Simulation summary

crystal, symmetry, functional, remark, energy of formation [eV/atom]
Pt₇Cu, #225, vdW-DF2, -, -0.07
Cu2RhPt, I4/mmm, SevenNet-l3i5 (machine-learned potential), doubtful: it relaxed to a cell whose proportions differ from the given one's by over 8%, -0.05